DFT results

## Pd5Pt3Ge4Si4 [Cm]
GGA-PBE results
formation energy from the elements: -0.53 eV/atom

## FeMoSi2 (001) [P21, #4], t_film = 14.0 Å
r²SCAN results
magnetic moment: 0.55 Bohr magnetons per atom

## Mo2S3Te [P21/m], sheet, 1 layer
r2SCAN+rVV10 results
remark: doubtful
ionisation energy: 5.22 eV

## Zr2Ag [I4/mmm], (001) surface, 11.9 Å film
GGA-PBEsol results
calculated E_g: 0.00 eV

## ordered HfTa0.5Nb0.5C2 (010) [C2/m, #12], t_film = 6.4 Å
AM05 results
remark: doubtful: it includes the strain energy of another functional's geometry
γ_surf: 3.69 J/m2

## PbSbO2Cl (100) [Cmcm, #63], t_film = 8.5 Å
GGA-PBEsol results
electron affinity χ: 4.62 eV

## CoNiCu2Al6 (11-20) [P3m1, #156], t_film = 4.0 Å
EAM (force field) results
γ_surf: 1.14 J/m2

## Au2P3 [C2/m, #12], cadmium-for-gold substitution (2-fold site), 1 in every 12 substituted
r²SCAN results
unit-cell edge length a: 5.924 angstrom
b-axis lattice constant: 14.46 angstrom
c-axis length: 4.747 angstrom
average distance from the impurity site to the 2 nearest atoms: 2.496 angstrom
volume change per atom: 0.885 %

## ordered Ba0.25Sr0.25Ca0.5TiO3 [I4/mmm, #139]
GGA-PBE results
highest Γ-point phonon frequency of the simulation cell: 813.1 cm-1

## PtPdSi2 [Pmn21, #31]
GGA-PBE results
formation energy from the elements: -0.61 eV/atom

## HfReSi [P31m, #157], neutral hafnium antisite on the rhenium site, 27 atoms per supercell
rSCAN results
mean density of states in a window of roughly ±0.4 eV centred on E_F: 0.341 states/eV per atom

## InGaZnO4 [R3m], (11-20) surface, 6.7 Å film
HSE06+D3(BJ)-ATM results
calculated smallest valence-to-conduction band gap at the same k-point: 3.134 eV
measured: bulk InGaZnO4 (R-3m): band gap = 3.5 eV (single crystal)

## ordered GaTe0.25Se0.25S0.5, two-dimensional structure
DFT-LDA results
ionisation energy: 5.88 eV

## ordered Ga0.75Al0.25As [P3m1, #156], neutral gallium-site vacancy (site 1 of 3), 32 atoms per supercell
GGA-PBE results
average outward breathing displacement of the defect's nearest neighbours: -0.188 angstrom
maximum host-atom displacement: 0.247 angstrom

## TiPI [P3m1, #156], two-dimensional structure, 1 ML
DFT-LDA results
remark: doubtful
ionisation energy: 4.70 eV

## CuZnS4 [P21/c]
PET-OMat-S (machine-learned potential) results
mean atomic volume: 17.2 Å^3/atom

## ordered NaMgSb0.5As0.5 (110) [Pmma, #51], t_film = 6.7 Å
GGA-PBEsol results
mean distance to the closest neighbouring atom: 2.776 angstrom
slab thickness between the outermost nuclei: 5.412 angstrom
smallest interatomic separation: 2.528 angstrom

## VCoSi [Pnma], (100) surface, 8.9 Å film
GGA-PBE results
mean distance to the closest neighbouring atom: 2.337 angstrom
slab thickness between the outermost nuclei: 8.737 angstrom
smallest interatomic separation: 2.246 angstrom

## ordered Cd0.75Hg0.25Te [R3m, #160], bismuth-for-tellurium substitution (site 4 of 4), 1 in every 16 substituted
GGA-PBEsol results
unit-cell edge length a: 4.586 angstrom
c-axis length: 45.36 angstrom
average distance from the impurity site to the 4 nearest atoms: 2.823 angstrom
volume change per atom: 0.315 %

## AgGa2 [P4/mmm], neutral Ag vacancy, 24-atom cell
GGA-PBE results
average outward breathing displacement of the defect's nearest neighbours: -0.103 angstrom
maximum host-atom displacement: 0.155 angstrom

## ScInAl2O6 [R3], Si substituting for Al (site 1 of 2), 12.5% Si
GGA-PBEsol results
remark: doubtful
net spin magnetic moment per cell: 0.407 Bohr magnetons
highest spin moment of any atom: 0.036 Bohr magnetons

## ordered Hf0.8Zr0.2N [C2/m, #12], neutral hydrogen interstitial defect, 30-atom supercell, elemental reference states
PET-OMat-S (machine-learned potential) results
formation energy: 1.24 eV

## ordered Cd0.25Zn0.75S (010) [Amm2, #38], t_film = 4.7 Å
DFT-LDA results
remark: doubtful: it includes the strain energy of another functional's geometry
γ_surf: 1.67 J/m2

## ordered Ta2Se0.5S0.5 [P4mm, #99]
PBE+D3(BJ) results
mean density of states in a window of roughly ±0.2 eV centred on E_F: 0.514 states/eV per atom

## AuCuSn2 (11-20) [P312, #149], t_film = 7.3 Å
GGA-PBEsol results
electron work function: 4.26 eV

## MoSeTe [P-6m2, #187]
HSEsol results
calculated largest gap near E_F: 0.788 eV
calculated HOMO-LUMO energy gap ΔE_HL: 0.788 eV

## NbWMo2 [Cmmm, #65]
GGA-PBE results
mean density of states in a window of roughly ±0.2 eV centred on E_F: 0.446 states/eV per atom
average Fermi velocity: 7.513 10⁵ m/s

## CuSnO2 [P4mm, #99]
PBE+D3(BJ) results
mean atomic volume: 15.1 Å^3/atom

## orthorhombic ditungsten carbide (010), t_film = 9.1 Å
RPBE results
electron work function: 3.85 eV
measured: W2C (phase not stated): work function = 4.58 eV (Richardson value, A = 190 A/cm2K2, thermionic emission)

## Ga8P7N [Fm-3m, #225]
MACE-MPA-0 (machine-learned potential) results
mean atomic volume: 15.9 Å^3/atom

## SrZrPd2Sb2 [R3m], neutral Sb interstitial, 24-atom cell
GGA-PBEsol results
calculated HOMO-LUMO energy gap ΔE_HL: 0.000 eV

## MnFe3Co4B4 [Amm2, #38]
GGA-PBE results
mean density of states in a window of roughly ±0.4 eV centred on E_F: 0.853 states/eV per atom
spin polarization around the Fermi energy: -19.53 %
highest spin moment of any atom: 1.805 Bohr magnetons